Si3GeP4Br4 (space group C2) / PET-MAD-S 1.6 (machine-learned potential) (remark: doubtful: it includes the strain energy of another functional's geometry) / energy of mixing from SiPBr and GePBr in the Ima2 structure: -13.20 meV/atom
rhombohedral FeCo (space group #166), (10-10) surface, thickness t = 3.6 Å / MACE-MPA-0 (machine-learned potential) / surface energy: 2.32 J/m²
WAlN2 (space group P3m1), (11-20) surface, 8.9 Å film / AM05 (remark: doubtful: it includes the strain energy of another functional's geometry) / surface energy: 1.51 J/m²
Nb4C3 (space group R3m), (11-20) surface, 4.7 Å film / DFT (PBEsol) / surface energy: 3.35 J/m²